Computed values

formula; case; method; remark; result
reaction star-C4* → CCC* + C* on Si-terminated IrSi(011) (axes b < a < c); star-C4: three bare carbon atoms around a fourth; optB88-vdW//rev-vdW-DF2; the same calculation in rev-vdW-DF2 missed its lab check; activation barrier from the adsorbed reactant 1.18 eV
step CoH* + H* ⟶ H2* + Co* on the mixed Co/Si-terminated CoSi(100) slab; -; RPBE//rev-vdW-DF2; no saddle was found on the path; energy of the proposed path's top above the separately adsorbed reactants 0.38 eV
α-cristobalite SiO2(101) surface with 4.9 single silanol groups/nm²; "reaction O-WF5* + H → O-WF4* + HF (ligand's removal by a hydrogen atom; following O-H* + WF6 → O-WF5* + HF; the grafted W is bonded to one O of the surface), periodic cell with a 1.63 nm² cross section"; RPBE//r2SCAN+rVV10; "not checked against measurements; no other adsorption site was searched"; adsorption energy before reaction (negative if bound) 0.02 eV
gaseous TiOBr2; name: dibromooxotitanium; ωB97X-D3(BJ); -; "harmonic wavenumber (mode 1 of 6 in ascending order) 52 cm-1; harmonic wavenumber (mode 2 of 6 in ascending order) 80 cm-1; harmonic wavenumber (mode 3 of 6 in ascending order) 192 cm-1; harmonic wavenumber (mode 4 of 6 in ascending order) 278 cm-1; harmonic wavenumber (mode 5 of 6 in ascending order) 448 cm-1; harmonic wavenumber (mode 6 of 6 in ascending order) 1141 cm-1"
gaseous Sr(C5Me5)2⁻; doublet, anion of: bis(pentamethylcyclopentadienyl)strontium; ωB97X-D3(BJ); more diffuse functions might bind the anion more; zero-point energy 12.065 eV
bare AlN(10-10); "surface Al atom (bonded to 3 N, and to C of the adsorbate; 0.1 Å below the adsorbate-free surface's top heavy atom) beside intact adsorbed MgCp2, coverage 1.08 per nm²"; r2SCAN+rVV10; partly dissociated, with a bond stretched by over 18%; "shortest bond length Al-N 1.83 Å; longest bond length Al-N 1.85 Å; bond length Al-C (to the adsorbate) 2.35 Å"
adsorbed TaH3 species on the N-terminated (10-11) facet of ε-phase TaN; -; optB88-vdW//rev-vdW-DF2; the same calculation in rev-vdW-DF2 missed its lab check; formation energy (against Ta(s) and H2(g)) -1.23 eV
clean (0001) surface of cobalt; "reaction C4H9S* → C4H8 + SH* at a full inhibitor layer of butanethiol (bound by BuSH → C4H9S* + ½ H2; 6.1 per nm²), lateral cell area: 1.47 nm²"; optB88-vdW//r2SCAN+rVV10; r2SCAN+rVV10 missed its lab check on layers' densities and losses; "reaction energy (to the adsorbed products) 0.89 eV; reaction energy (to the separated products) 1.51 eV; desorption energy of the gaseous product 0.62 eV"
O-covered Ir(111) (0.25 ML, fcc sites, 2×2); Se atom (bonded to 2 H, and to Ir of the surface) of intact adsorbed H2Se, surface coverage 0.98 nm⁻²; r2SCAN+rVV10; -; "bond length Se-H 1.48 Å; bond length Se-Ir (to the surface) 2.46 Å; height above the adsorbate-free surface's top heavy atom 1.3 Å"
amorphous TiO2 with 4.1 OH per 100 Å² of surface; "reaction MoCl5 → MoCl4* + Cl* at a full inhibitor layer of aniline (bound by aniline + OH* → C6H6N* + H2O; 2.7 per nm²), surface cell area 1.46 nm², p = 10 Pa"; transition-state theory on rev-vdW-DF2//r2SCAN+rVV10; "not checked against measurements; its electronic state is in doubt; one patch of a glass that a learned potential made; the product can fall back, so it assumes a further step that takes 1 s; with estimated vibrations"; "log10 of the net rate per site in s⁻¹, ignoring competing reactions (250 °C) -0.2; log10 of the net rate per site in s⁻¹, ignoring competing reactions (400 °C) -3.3; log10 of the net rate per site in s⁻¹, ignoring competing reactions (550 °C) -5.2"
interstitial Mo in amorphous Ru80P20; relaxed from the largest voids, site-averaged; RPBE on r2SCAN geometries; "the same calculation in r2SCAN missed its lab check; a learned potential made the glass; single hops understate the barrier to diffusion"; barrier of the easiest single hop 1.37 eV
isolated neutral Ga–Se atom pair; pair energy minus the sum of the isolated-atom energies, lowest state found; scalar-relativistic LDA; not checked against measurements; "interaction energy (0.6 Å apart) 928.7 eV; interaction energy (0.7 Å apart) 537.6 eV; interaction energy (0.8 Å apart) 301.0 eV; interaction energy (0.9 Å apart) 175.1 eV; interaction energy (1 Å apart) 105.8 eV; interaction energy (1.1 Å apart) 65.33 eV"